{"compound": "Y8C3NSe4", "space_group": "R-3m", "system": "P substituting for Se (site 1 of 2), 1 in 8", "method": "r²SCAN+D3(BJ)-ATM", "remark": "doubtful: it includes the strain energy of another functional's geometry", "substitution energy [eV]": 1.15}